clausthalite (PbSe) | PET-MAD, harmonic, on a structure that the potential relaxed and DFT didn't | zone-center transverse-optic mode frequency ωTO 46.5 cm^-1 [observed: zone-centre TO phonon = 44 cm⁻¹ (NaCl type, 77 K)]
ordered chalcopyrite ZnSnP2 | PBE0 (remark: the highest polar mode's) | zone-center transverse-optic mode frequency ωTO 364 cm^-1
rutile SnO2 in P42/mnm | r²SCAN0 (remark: the highest polar mode's) | zone-center transverse-optic mode frequency ωTO 627 cm^-1
K3GdF6 in P21/c, no. 14 | BLYP (remark: the highest polar mode's) | zone-center transverse-optic mode frequency ωTO 351 cm^-1
zinc-blende InP | vdW-DF3-opt2 | zone-center transverse-optic mode frequency ωTO 291 cm^-1 [observed: zone-centre TO phonon = 37.9 meV (zincblende, inelastic neutron scattering)]
rock-salt PbTe in Fm-3m | r²SCAN+D4 | zone-center transverse-optic mode frequency ωTO 27.1 cm^-1 [observed: zone-centre TO phonon = 32 cm⁻¹]
Ag2WO4 in Pnn2, no. 34 | BLYP (remark: the highest polar mode's) | zone-center transverse-optic mode frequency ωTO 841 cm^-1
rock-salt EuSe in Fm-3m, no. 225 | B3LYP | zone-center transverse-optic mode frequency ωTO 110 cm^-1 [observed: zone-centre TO phonon = 127 cm⁻¹ (face centered cubic)]